DFT results

Compound  Symmetry  Case  Theory  Remark  Result
OH-terminated amorphous Al2O3 (7.2 OH nm⁻²)  -  inhibitor layer of HCOOH (bound by HCOOH + OH* → CHO2* + H2O), in-plane cell area 1.11 nm²  rev-vdW-DF2//r2SCAN+rVV10  r2SCAN+rVV10 missed its lab check on layers' densities and losses; one patch of a glass that a learned potential made; sensitive to the site; the slab has a lower form  differential adsorption reaction energy per molecule, 0 → 0.9 molecules/nm² (negative = exothermic) -0.60 eV; differential adsorption reaction energy per molecule, 0.9 → 1.8 molecules/nm² (negative = exothermic) -0.69 eV; differential adsorption reaction energy per molecule, 1.8 → 2.7 molecules/nm² (negative = exothermic) -0.04 eV; differential adsorption reaction energy per molecule, 2.7 → 3.6 molecules/nm² (negative = exothermic) -0.33 eV; differential adsorption reaction energy per molecule, 3.6 → 4.5 molecules/nm² (negative = exothermic) 0.05 eV; differential adsorption reaction energy per molecule, 4.5 → 5.4 molecules/nm² (negative = exothermic) 0.53 eV
OH-terminated amorphous SiO2 (4.1 OH nm⁻²)  -  reaction O-H* + Ru(EtCp)2 → O-Ru(EtCp)* + EtCpH (Ru(EtCp)2 = bis(ethylcyclopentadienyl)ruthenium) at a full inhibitor layer of 2,2,6,6-tetramethyl-3,5-heptanedione (enol) (bound by Hthd + OH* → C11H19O2* + H2O; 1.4 per nm²), less one molecule per cell,, supercell area 1.45 nm², p_gas = 10 Pa  transition-state theory on HSE06-D3(BJ)//r2SCAN+rVV10  not checked against measurements; one patch of a glass that a learned potential made; the slab has a lower form; with estimated vibrations  Arrhenius activation energy of the reaction from the adsorbed state at 250 °C 1.73 eV; log10 of the first-order rate constant for reaction of the adsorbed species, in s⁻¹, at 250 °C -3.5; log10 of the back-reaction rate constant in s⁻¹ at 250 °C 4.9; Arrhenius activation energy of the gaseous product's desorption step, 250 °C 1.90 eV; lg(k_des/s⁻¹) for gaseous product desorption, T = 250 °C -2.7; log10 of forward reaction events per site per second at 250 °C, disregarding the reverse reaction -8.2
diamond cubic Si  Fd-3m  substitutional Al impurity next to a substitutional Al impurity (Al_{Si}–Al_{Si}), charge -1, spin 1/2, about D3d symmetry, nucleus: Si with 3 Si at 2.34 to 2.35 Å and 1 Al at 2.40 Å, 2.4 Å from the atom with the most spin, mean of 6 alike  r2SCAN on HSE06 geometries  the isotropic part lacks core polarization  ²⁹Si isotropic hf coupling (A_xx + A_yy + A_zz)/3 -12.6 MHz; anisotropic part b of the silicon-29 hyperfine interaction (where A∥ = a + 2b) -2.74 MHz
amorphous Si3N4 with 4.3 NH2 and 4.3 NH per nm²  -  reaction N-H* + SiMe3(NMe2) → N-SiMe3* + HNMe2 (first ligand exchange), in-plane supercell area 1.16 nm²  r2SCAN+rVV10  one patch of a glass that a learned potential made  transition-state interatomic distance of the H–N bond made in the reaction 1.10 angstrom; transition-state interatomic distance of the Si–N bond made in the reaction 2.40 angstrom; transition-state interatomic distance of the N–H bond broken in the reaction 1.58 angstrom; transition-state interatomic distance of the Si–N bond broken in the reaction 1.89 angstrom; lower bound on the magnitude of the imaginary frequency at the transition state 190 cm⁻¹